First-principles data

At the MS2 level, a neutral V_As center (site 3 of 4) in Al5InP2As4 [Pm, monoclinic] (24-atom cell, from the pure elements) (remark: doubtful: it includes the strain energy of another functional's geometry) shows a defect formation energy of 3.6 eV. According to r2SCAN, a neutral V_Mo center in MoWGe2Si2 [Amm2, orthorhombic] (36-atom cell) has an average DOS within approximately ±0.4 eV of the Fermi level of 0.146 states/eV per atom. At the HSE03 level, the (001) Sc2YTe4 surface [C2/m, monoclinic] (19.2 Å film) shows an average DOS within approximately ±0.2 eV of the Fermi level of 0.440 states/eV per atom. According to HSE06, Ga3Al2N3As2 [C2, monoclinic] has a ΔH_f of -0.5 eV/atom. At the r2SCAN level, the (10-10) PdCo5 surface [P-3m1, trigonal] (8.8 Å film) shows a specific surface energy of 2.2 J/m2. According to HSE06, SnGeSe3 [P2_1/c, monoclinic] has a computed minimum direct band gap of 1.738 eV. According to r2SCAN, the (11-20) surface of La5As4Bi [R-3m] (4.4 Å film) has a computed minimum direct band gap of 1.179 eV. At the optB88-vdW level, a neutral Pt vacancy in Zr2PtGe2 [P4/mbm] (30-atom cell) (remark: doubtful: the average over energy may be far from the value at the Fermi level itself, and can even change the other way) shows an average DOS within approximately ±0.4 eV of the Fermi level of 0.542 states/eV per atom. According to LDA, the (111) CrSc2H6 surface [Fm-3m, cubic] (7.5 Å film) has an electron affinity χ of 2.6 eV. At the r2SCAN level, Pt5Ba2Si [I4mm, tetragonal] shows a cell length a of 5.847 Å and a unit cell dimension c of 10.66 Å. According to r2SCAN+D3(BJ), a sheet of ZrSnTe4 [Cmc21] (1 layer) has a ΔH_f of -0.6 eV/atom. At the HSE06 level, Nb substituting for Si in B20 CoSi [P213] (1 in 16) (remark: doubtful: it includes the strain energy of another functional's geometry) shows an energy of substitution of 1.7 eV. At the BEEF-vdW level, the (11-20) AlZnBa2 surface [R3m, rhombohedral] (6.7 Å film) (remark: doubtful: it includes the strain energy of another functional's geometry) shows a specific surface energy of 0.5 J/m2. According to HSE06, the (110) InMgLi2 surface [Fm-3m, cubic] (9.4 Å film) has an average DOS within approximately ±0.2 eV of the Fermi level of 0.384 states/eV per atom. According to r2SCAN+SOC, the (110) surface of V3Mo2Rh [P4/mmm] (6.4 Å film) has an average DOS within approximately ±0.2 eV of the Fermi level of 1.059 states/eV per atom. According to rev-vdW-DF2, a Ca_Na center in NaH2I [P2_1/m, monoclinic] (25% Ca) (remark: doubtful) has a net spin magnetization integrated over the cell of 0.375 μB and a largest atomic spin magnetic moment of 0.077 μB. According to r2SCAN, Pt6Ag5 [C2/m] has a volume per atom of 16 Å^3/atom. At the HSE06 level, a neutral Pd interstitial in BaPt4Pd8 [C2/m] (26-atom cell, from the pure elements) (remark: doubtful: it includes the strain energy of another functional's geometry) shows a defect formation energy of 1.4 eV. According to HSE06, SnZrS3Se [Imm2, orthorhombic] has a computed max. energy gap near E_F of 0.717 eV and a computed energy gap between occupied and unoccupied states of 0.717 eV. According to PBEsol, I substituting for Te (site 1 of 2) in Sc4AsTe3 [I4/mmm] (1 in 12) has an energy of substitution of 0.9 eV. According to PBEsol, the (010) Ge3Se4 surface [C2/m, monoclinic] (3.7 Å film) has an electron work function of 4.8 eV. According to HSE06, Tl substituting for In in InNbO4 [P2/c] (1 in 4) has a computed max. energy gap near E_F of 4.137 eV and a computed energy gap between occupied and unoccupied states of 4.137 eV. According to optPBE-vdW, a Sb_S center in MnS [Cmc2_1, orthorhombic] (1 in 16) (remark: doubtful) has a net spin magnetization integrated over the cell of 0.303 μB and a largest atomic spin magnetic moment of 3.816 μB. According to SCAN+rVV10, a neutral O vacancy (site 3 of 4) in CaPbTi2O6 [Amm2] (30-atom cell, from the pure elements) (remark: doubtful: it includes the strain energy of another functional's geometry) has a defect formation energy of 5.7 eV. At the r2SCAN level, the (010) Nb3Ta10 surface [P-1, triclinic] (16.2 Å film) shows an average DOS within approximately ±0.2 eV of the Fermi level of 1.258 states/eV per atom. At the rev-vdW-DF2 level, a neutral V_C center (site 1 of 2) in ordered Sn0.5Ge6.5C [Cm, monoclinic] (48-atom cell, from the pure elements) (remark: doubtful: it includes the strain energy of another functional's geometry) shows a defect formation energy of -2.7 eV. According to r2SCAN, a neutral Pd_Sb center (8-fold site) in PdCeSb2 [P4/nmm, tetragonal] (32-atom cell) (remark: doubtful: the average over energy may be far from the value at the Fermi level itself, and can even change the other way) has an average DOS within approximately ±0.4 eV of the Fermi level of 1.633 states/eV per atom. According to HSE06, a neutral V_Mg center (site 2 of 2) in Mg2Sr2Sb3 [P-1, triclinic] (28-atom cell) has a computed max. energy gap near E_F of 0.770 eV and a computed energy gap between occupied and unoccupied states of 0.000 eV. According to TASK, a Hg_Cd center in Zn2CdMgO4 [I-4m2, tetragonal] (1 in 5) has a computed max. energy gap near E_F of 1.212 eV and a computed energy gap between occupied and unoccupied states of 1.212 eV. According to r2SCAN, the (001) Pd8Pt2Rh surface [C2/m, monoclinic] (11.8 Å film) has an average DOS within approximately ±0.2 eV of the Fermi level of 1.898 states/eV per atom. At the HSE12s level, the (010) surface of La3SnSb2 [Immm] (9.7 Å film) shows a computed E_gap of 0.0 eV. According to r2SCAN+rVV10, the (110) Sn4Ni2Pd surface [C2/m, monoclinic] (11.6 Å film) has an electron work function of 4.6 eV.